DFT results

compound, case, theory, remark, Bader charge of Ti (ground state) [e], "Bader charge of Ti (with the core hole, counting its charge) [e]", range of the initial-state Ti 2p3/2 shifts over the like atoms (highest less lowest) [eV]
bare C54-TiSi2(001), "surface Ti atom (bonded to 8 Si, and to I of the adsorbate; 0.1 Å above the adsorbate-free surface's top heavy atom; one of 2 alike) beside reacted SiH2I2 (split into SiH2 (on Si and Ti) and 2 × I (on Ti)), coverage 0.64 per nm²", r²SCAN on r²SCAN+rVV10 geometries, "the thin slab distorts; the surface is metastable, as it has a lower form; other products may be lower", 1.32, 0.91, 0.14